A nearest-neighbor V_{O}–Zr_{Hf} pair in hafnia [Pca2_1, No. 29] (charge +1, spin 1/2, on the O site with 3 Hf at a mean 2.10 Å, about C1 symmetry, nucleus: O with 4 Hf at 2.09 to 2.34 Å, 4.46 Å from the atom with the most spin) was studied in PBEsol on HSE06 geometries (remark: the electron may be partly the host's own), where its ¹⁷O hyperfine coupling (Axx + Ayy + Azz)/3 equals -11.0 MHz, its axial component of the ¹⁷O hyperfine tensor, (A∥ − A_iso)/2 equals -3.77 MHz and its integrated spin magnetization in the atom's Voronoi volume equals 0.062 electrons.